We ran r²SCAN on Bi4Ta2O11 (space group P-1) and found that its incompressibility is 88 GPa. When V₃S (space group #133) is calculated with r2SCAN, with independent particles, the Im(ñ) of the film at 193 nm is 1.81, the Re(ñ) of the film at 193 nm is 1.11 and the absorber thickness for OD = 3 at λ = 193 nm is 62 nm. When Pm6BiO12 (space group R-3) is calculated with r²SCAN (remark: 4f moments left out), the total magnetic moment per atom is 0.05 μB/atom. When a (011̄8) slab of Na₂HfWO₆ (space group #148) is calculated with r²SCAN, the γ_surf is 1.27 J/m^2. We ran r2SCAN+rVV10 on lisiguangite (BiCuPtS₃) and found that its incompressibility is 79 GPa. When ordered TbTe₀.₂₅S₀.₇₅ (space group #194) is calculated with r2SCAN+rVV10 (remark: 4f moments left out), the total magnetic moment per atom is 0.00 μB/atom. When BiHgO₃ (space group #146) is calculated with r²SCAN, the formation energy per atom is -0.74 eV/atom. We ran HSE on TbAgPd₆O₈ (space group #200) and found that its κL along a at 300 K (HSE06, BTE) is 13.31 W m⁻¹ K⁻¹, its b-axis lattice thermal conductivity at 300 K (HSE06, phonon BTE) is 13.31 W m⁻¹ K⁻¹, its HSE06 κph(300 K) along the crystallographic c axis from the Peierls–Boltzmann equation is 13.31 W m⁻¹ K⁻¹, its phonon mean free path at 50% cumulative lattice thermal conductivity at 300 K (BTE, HSE06) is 68.7 nm, its orientation-averaged phonon thermal conductivity at 300 K excluding phonon-isotope scattering (BTE with the HSE06 hybrid functional) is 13.85 W m⁻¹ K⁻¹ and its τ_4ph⁻¹/τ_tot⁻¹ for heat-carrying phonons at T = 300 K (HSE06, Boltzmann equation) is 9.4 %. When NdSeF (space group #129) is calculated with r2SCAN+D4 (remark: 4f moments left out), the total magnetic moment per atom is 0.00 μB/atom. When Rb₂V₃O₈ (space group #100) is calculated with r²SCAN, the theoretical band-gap energy is 1.25 eV. We ran r²SCAN on Rb₃Cd₇ (space group #65) and found that its electrical resistivity of a square nanowire 8 nm wide at 300 K (r2SCAN, with any SOC correction) is 108.5 micro-ohm cm, its τ_Drude (300 K, r2SCAN, SOC-corrected where applicable) is 4.3 fs, its electrical resistivity due to phonon scattering at 77 K in the Ziman approximation, using r2SCAN with any correction for spin-orbit interaction is 28.55 micro-ohm cm, its plasma frequency ωp (r²SCAN, with any spin-orbit correction) is 3.11 eV, its (1/ρ)(dρ/dT) of the phonon-limited resistivity at 300 K in r2SCAN with any SOC correction is 0.337 % per K and its ρ_max/ρ_min over crystal directions is 2.42. We ran vdW-DF3-opt2 on Ho2SCl2 (space group R-3m) (remark: 4f moments left out) and found that its total magnetic moment per atom is 0.00 μB/atom.